Simulation summary

With r2SCAN with independent particles and HSE06's gap, at long wavelengths, we obtain for Y3VO6 (space group Ibca, orthorhombic) a long-wave birefringence by independent particles of 0.011 and a long-wave refractive index by independent particles of 1.91. With r2SCAN with independent particles and HSE06's gap, at long wavelengths, we obtain for ScAl3N4 (space group Amm2) a long-wave birefringence by independent particles of 0.021 and a long-wave refractive index by independent particles of 2.16. Calculations on double perovskite Ca2AlNbO6 with r2SCAN with independent particles and HSE06's gap, at long wavelengths yield a long-wave birefringence by independent particles of 0.011 and a long-wave refractive index by independent particles of 2.03. With r2SCAN+rVV10 with independent particles and HSE06's gap, at long wavelengths, we obtain for Ag2SiS3 (space group P21/c, monoclinic) a long-wave birefringence by independent particles of 0.055 and a long-wave refractive index by independent particles of 2.42. With r2SCAN with independent particles and HSE06's gap, at long wavelengths, we obtain for SrGe2O5 (space group Pbam, orthorhombic) a long-wave birefringence by independent particles of 0.066 and a long-wave refractive index by independent particles of 1.86. Calculations on Sr2Cu(PO4)2 (space group C2/m) with r2SCAN+U with independent particles and r2SCAN+U's gap, at long wavelengths yield a long-wave birefringence by independent particles of 0.086 and a long-wave refractive index by independent particles of 1.72. Calculations on orthorhombic InS with r2SCAN+rVV10 with independent particles and HSE06's gap, at long wavelengths yield a long-wave birefringence by independent particles of 0.326 and a long-wave refractive index by independent particles of 2.85. With r2SCAN with independent particles and HSE06's gap, at long wavelengths, we obtain for RaTiO3 (space group Amm2) a long-wave birefringence by independent particles of 0.097 and a long-wave refractive index by independent particles of 2.16. With r2SCAN+rVV10 with independent particles and HSE06's gap, at long wavelengths, we obtain for AgMgInSe3 (space group Cm, monoclinic) a long-wave birefringence by independent particles of 0.035 and a long-wave refractive index by independent particles of 2.47. With r2SCAN+U with independent particles and r2SCAN+U's gap, at long wavelengths, we obtain for CaMnSnO4 (space group Pnma, orthorhombic) a long-wave birefringence by independent particles of 0.076 and a long-wave refractive index by independent particles of 2.07. With r2SCAN+U with independent particles and r2SCAN+U's gap, at long wavelengths, we obtain for CuV2O6 (space group P-1, triclinic) a long-wave birefringence by independent particles of 0.270 and a long-wave refractive index by independent particles of 2.39. With r2SCAN+rVV10 with independent particles and HSE06's gap, at long wavelengths, we obtain for CsTeSe3 (space group P21/c, monoclinic) a long-wave birefringence by independent particles of 0.634 and a long-wave refractive index by independent particles of 2.96.